compound & symmetry & system & functional & remark & result \\
\hline
Hf₂Zr₃C₅ & C2/m, #12 & (100)-oriented surface, film thickness 9.5 Å & r²SCAN & - & surface energy σ 3.93 J/m² \\
In₃AlSe₆ & Cm, #8 & Sn_In (4-fold site), sublattice concentration 1/12 & HSE06+D3(BJ) & doubtful: it includes the strain energy of another functional's geometry & substitutional energy 0.50 eV \\
pyrochlore calcium pyroniobate & - & Ru_Ca, sublattice concentration 1/8 & HSE06 & - & substitutional energy 6.54 eV \\
Sc₄Al₃N₇ & Cm, #8 & V_Al⁰ (site 1 of 3), 42-site supercell & HISS & doubtful: the moment doesn't fit the electron count, so bands are partly filled on this k-mesh & calculated widest band gap in the vicinity of the Fermi level 1.166 eV; calculated occupied-unoccupied gap 0.000 eV; total magnetization of the cell 2 Bohr magnetons; largest on-site spin moment 0.593 Bohr magnetons \\
Zr₇In & Fm-3m, #225 & V_Zr⁰ (next to 2 In and 10 Zr), 32-site supercell & r²SCAN & - & density of states N(E) averaged over approximately E_F ± 0.4 eV 1.292 states/eV per atom \\
CoPd₂Ni₅ & R3m, #160 & Li_Ni (site 3 of 5), dopant: Li, 20% & PBEsol+DMFT & - & max. long-lived d moment (PM state) 1.514 Bohr magnetons; largest unscreened (instantaneous) d-shell local moment 1.854 Bohr magnetons \\
Mn₃ZnF₈ & C222, #21 & V_F⁰ (site 1 of 3), 36-site supercell & r2SCAN+rVV10 & not the ground state & total magnetization of the cell 44 Bohr magnetons; largest on-site spin moment 4.442 Bohr magnetons \\
MnNi₂Al₄ & R-3m, #166 & Cu_Ni, sublattice concentration 1/8 & LDA & doubtful: it includes the strain energy of another functional's geometry & substitutional energy 0.74 eV \\
Cd5ZnS2Se4 & P31m & - & WC & - & calculated widest band gap in the vicinity of the Fermi level 0.896 eV; calculated occupied-unoccupied gap 0.896 eV \\
Cs2PbZn2S4 & C2/m & (010) surface, 6.1 Å film & PBEsol & - & CBM depth below vacuum 1.41 eV \\
ScNiAlN & P4/nmm & (100) surface, 9.9 Å film & PBEsol & - & density of states N(E) averaged over approximately E_F ± 0.2 eV 0.502 states/eV per atom \\
Zr₃FeCo₂Ga₃ & P-62m, #189 & - & PBEsol & - & E_form -0.55 eV atom⁻¹ \\